Simulation summary

* ZrPt6Ga (P4/mmm): r2SCAN meta-GGA occupation n_4d per Zr atom 2.9, normalized first moment of the occupied Zr 4d projected density of states about EF -3.83 eV, occupation n_5d per Pt atom 8.9, normalized first moment of the occupied Pt 5d projected density of states about EF -3.56 eV, occupation n_4s per Ga atom 1.3, normalized first moment of the occupied Ga 4s projected density of states about EF -6.97 eV
* Sr2Ir2In3 (C2/m, no. 12): r2SCAN meta-GGA occupation n_5d per Ir atom 8.4, normalized first moment of the occupied Ir 5d projected density of states about EF -2.04 eV, occupation n_5s per In atom 1.3, normalized first moment of the occupied In 5s projected density of states about EF -5.78 eV, occupation n_5p per In atom 2.3, normalized first moment of the occupied In 5p projected density of states about EF -2.81 eV
* Y4SiTe2S (P2/m, no. 10): r²SCAN+rVV10 occupation n_5p per Te atom 4.6, normalized first moment of the occupied Te 5p projected density of states about EF -3.98 eV, occupation n_3p per S atom 4.7, normalized first moment of the occupied S 3p projected density of states about EF -5.23 eV
* Ti3Rh2IrGa3 (P-62m): r2SCAN meta-GGA occupation n_3d per Ti atom 2.8, normalized first moment of the occupied Ti 3d projected density of states about EF -2.14 eV, occupation n_4d per Rh atom 8.3, normalized first moment of the occupied Rh 4d projected density of states about EF -3.18 eV, occupation n_5d per Ir atom 8.0, normalized first moment of the occupied Ir 5d projected density of states about EF -3.46 eV
* Pd14PtAg (Amm2, no. 38): r2SCAN meta-GGA occupation n_4d per Pd atom 9.3, normalized first moment of the occupied Pd 4d projected density of states about EF -2.52 eV, occupation n_5d per Pt atom 9.0, normalized first moment of the occupied Pt 5d projected density of states about EF -2.86 eV, occupation n_4d per Ag atom 9.8, normalized first moment of the occupied Ag 4d projected density of states about EF -4.23 eV
* GaSi2Te6 (C2/c): r²SCAN+rVV10 occupation n_4s per Ga atom 1.2, normalized first moment of the occupied Ga 4s projected density of states about EF -7.00 eV, occupation n_4p per Ga atom 1.9, occupation n_3p per Si atom 2.5, occupation n_5s per Te atom 1.8, normalized first moment of the occupied Te 5s projected density of states about EF -10.83 eV
* MoRu7 (P-6m2, no. 187): r2SCAN meta-GGA occupation n_4d per Mo atom 5.1, normalized first moment of the occupied Mo 4d projected density of states about EF -2.92 eV, occupation n_4d per Ru atom 7.1, normalized first moment of the occupied Ru 4d projected density of states about EF -3.05 eV
* Y2Mn3FeGe4 (P-4m2, no. 115): r2SCAN meta-GGA occupation n_4d per Y atom 2.1, normalized first moment of the occupied Y 4d projected density of states about EF -2.77 eV, occupation n_3d per Mn atom 5.7, normalized first moment of the occupied Mn 3d projected density of states about EF -3.09 eV, occupation n_3d per Fe atom 6.8, normalized first moment of the occupied Fe 3d projected density of states about EF -2.53 eV
* Mg3CoPd2Sn3 (P-62m, no. 189): r2SCAN meta-GGA occupation n_3d per Co atom 8.1, normalized first moment of the occupied Co 3d projected density of states about EF -1.83 eV, occupation n_4d per Pd atom 9.5, normalized first moment of the occupied Pd 4d projected density of states about EF -3.31 eV, occupation n_5s per Sn atom 1.6, normalized first moment of the occupied Sn 5s projected density of states about EF -7.69 eV
* MnCl3F4 (P-1): r²SCAN+rVV10 occupation n_3d per Mn atom 4.6, normalized first moment of the occupied Mn 3d projected density of states about EF -4.23 eV, occupation n_3p per Cl atom 4.8, normalized first moment of the occupied Cl 3p projected density of states about EF -2.63 eV, occupation n_2p per F atom 5.5, normalized first moment of the occupied F 2p projected density of states about EF -4.40 eV
* Ba2SeS (R3m, no. 160): r²SCAN+rVV10 occupation n_5p per Ba atom 6.0, centre of gravity of the occupied Ba 5p states with respect to the top of the valence band -12.04 eV, occupation n_4p per Se atom 5.5, centre of gravity of the occupied Se 4p states with respect to the top of the valence band -0.71 eV, occupation n_3p per S atom 5.5, centre of gravity of the occupied S 3p states with respect to the top of the valence band -1.23 eV
* Nb2SiTe4 (P2_1/c, no. 14): r²SCAN+rVV10 occupation n_4d per Nb atom 4.4, centre of gravity of the occupied Nb 4d states with respect to the top of the valence band -2.63 eV, occupation n_3p per Si atom 2.7, occupation n_5s per Te atom 1.8, centre of gravity of the occupied Te 5s states with respect to the top of the valence band -11.55 eV, occupation n_5p per Te atom 4.1
* Ag3NSeO3 (R3c, no. 161): r2SCAN meta-GGA occupation n_4d per Ag atom 9.8, centre of gravity of the occupied Ag 4d states with respect to the top of the valence band -2.64 eV, occupation n_2p per N atom 4.3, centre of gravity of the occupied N 2p states with respect to the top of the valence band -3.58 eV, occupation n_4p per Se atom 1.5, centre of gravity of the occupied Se 4p states with respect to the top of the valence band -6.98 eV
* Rb2GeCl5F (I4mm): r²SCAN+rVV10 occupation n_4p per Rb atom 6.0, centre of gravity of the occupied Rb 4p states with respect to the top of the valence band -8.49 eV, occupation n_4s per Ge atom 1.0, centre of gravity of the occupied Ge 4s states with respect to the top of the valence band -8.84 eV, occupation n_4p per Ge atom 1.1, centre of gravity of the occupied Ge 4p states with respect to the top of the valence band -3.96 eV
* Li2CrHf2S6 (C2/m, no. 12): r2SCAN meta-GGA occupation n_3d per Cr atom 4.7, centre of gravity of the occupied Cr 3d states with respect to the top of the valence band -2.41 eV, occupation n_5d per Hf atom 2.6, occupation n_3p per S atom 4.8, centre of gravity of the occupied S 3p states with respect to the top of the valence band -4.11 eV
* MgCr2O6 (C2/m, no. 12): r²SCAN+U occupation n_3d per Cr atom 3.9, centre of gravity of the occupied Cr 3d states with respect to the top of the valence band -4.46 eV, occupation n_2p per O atom 4.8, centre of gravity of the occupied O 2p states with respect to the top of the valence band -3.74 eV
* Rb2Mn2C12O12·2H2O (P2_1/c, no. 14): r²SCAN+rVV10 occupation n_2p per C atom 2.1, centre of gravity of the occupied C 2p states with respect to the top of the valence band -6.57 eV, occupation n_2p per O atom 4.8, centre of gravity of the occupied O 2p states with respect to the top of the valence band -4.97 eV
* CsRbPdSe2 (Imm2): r²SCAN+rVV10 occupation n_4p per Se atom 4.9, centre of gravity of the occupied Se 4p states with respect to the top of the valence band -2.15 eV
* Ba3Er2Cu2PtO10 (C2/m): r²SCAN+U occupation n_5d per Pt atom 7.7, centre of gravity of the occupied Pt 5d states with respect to the top of the valence band -3.69 eV, occupation n_2p per O atom 5.1, centre of gravity of the occupied O 2p states with respect to the top of the valence band -2.49 eV
* BaCdSbI (R-3m): r²SCAN+rVV10 occupation n_5p per Ba atom 6.0, centre of gravity of the occupied Ba 5p states with respect to the top of the valence band -13.51 eV, occupation n_4d per Cd atom 10, centre of gravity of the occupied Cd 4d states with respect to the top of the valence band -8.66 eV, occupation n_5s per Sb atom 1.8, centre of gravity of the occupied Sb 5s states with respect to the top of the valence band -8.78 eV
* Na4LiNp3N8 (R-3m, no. 166): r2SCAN meta-GGA occupation n_6d per Np atom 2.0, centre of gravity of the occupied Np 6d states with respect to the top of the valence band -3.15 eV, occupation n_5f per Np atom 3.8, centre of gravity of the occupied Np 5f states with respect to the top of the valence band -1.50 eV, occupation n_2p per N atom 3.8, centre of gravity of the occupied N 2p states with respect to the top of the valence band -2.27 eV
* C14Cl10 (P-1): r²SCAN+rVV10 occupation n_2p per C atom 2.8, occupation n_3p per Cl atom 5.0, centre of gravity of the occupied Cl 3p states with respect to the top of the valence band -3.99 eV
* C10H28ClN5O11S (C2, no. 5): r²SCAN+rVV10 occupation n_2p per C atom 2.7, centre of gravity of the occupied C 2p states with respect to the top of the valence band -4.91 eV, occupation n_1s per H atom 0.6, centre of gravity of the occupied H 1s states with respect to the top of the valence band -5.83 eV, occupation n_2p per O atom 4.7, centre of gravity of the occupied O 2p states with respect to the top of the valence band -3.15 eV
* Ca2ZnAl2 (C2/m, no. 12): r2SCAN meta-GGA occupation n_3d per Zn atom 10, normalized first moment of the occupied Zn 3d projected density of states about EF -7.32 eV, occupation n_3p per Al atom 3.1, normalized first moment of the occupied Al 3p projected density of states about EF -1.76 eV